Within HISS, an Ag substitutional on Al in corundum (Al2O3) (net spin 2 μB at charge 0 and 1 μB at charge -1) is found to have a total mass-weighted distortion ΔQ (0/-1) of 1.83 amu^½ Å and a maximum displacement of any atom between the q = 0 and q = -1 geometries of 0.15 Å.
near-interface Ga dangling bond (N3 backbonds) + SH, Si3N4 on polar GaN (0.6 Å into the GaN from interface 1, the Ga face, (0001), of GaN against Si3N4) was studied in HSE (remark: one site in one model; the passivant also bonds to other atoms; its depth differs with its charge), where its total spin magnetic moment (q = +2) equals 0.00 μ_B.
Ca on Y's site next to Si on Y's site in cubic Y2O3 [Ia-3] (charge 0, on the Y site with 6 O at 2.25 to 2.33 Å, atom: Si with 4 O at 1.67 to 1.69 Å, part of the defect) was studied in r²SCAN, where its net Bader charge on Si in the ground state equals 3.16 e.
Within RPBE//rev-vdW-DF2, Ru(cyclo[CH2CHCHCHCHCH])* → Ru* + cyclo[CH2CHCHCHCHCH]* on the Ru(10-15) surface bearing 11.8 O per nm² (1.35 nm² cell) (remark: the layer rearranges into a higher form than its reference, and a lower one may exist; an adsorbed state may be short-lived; the barrier may be too high, as the path starts above the reactants' lowest state; the search may have missed a lower arrangement of the layer; a lower path may have been missed; only an estimate, as no saddle converged) is found to have an ETS − E(separately adsorbed products) of 1.55 eV.